Ru5Co2Ni5 [C2/m, No. 12]; PET-OMat-S (machine-learned potential); bulk modulus 218 GPa
MgVSe2 [C2/m, No. 12]; MS-PBEl; net moment 0.00 μB per atom
Fe2Ni9Ge [P4/mmm, No. 123]; MACE-MPA-0 (machine-learned potential); shear modulus (Hill average) 93.09 GPa; Young's modulus (Hill average) 242.2 GPa; elastic constant C11 288.2 GPa; elastic constant C12 158.3 GPa; elastic constant C13 162.3 GPa; elastic constant C33 281.0 GPa
Au5Cu3 [I4mm, No. 107], under 8 GPa; DFT (PBEsol); density of states within about 0.2 eV of the Fermi level 0.269 states/eV per atom
C40 TaSi2, ε_biax = +1.5% in the (0001) plane, all other strains zero; SCAN; calculated band gap 0.00 eV [expt.: unstrained TaSi2 (P6222): band gap = 0 eV (a metal, no gap)]
ordered Ba2.5Sr1.5CaZn [I4mm, No. 107], ordered, space group I4mm, 47% unlike pairs; rev-vdW-DF2; density of states within about 0.4 eV of the Fermi level 1.182 states/eV per atom
ZrFeRhTl [F-43m, No. 216]; RPA@r2SCAN; energy of formation -0.22 eV per atom
Ba2SrZr3O9 [Cmm2]; vdW-DF-C09 (remark: doubtful); volume 14.6 Å³ per atom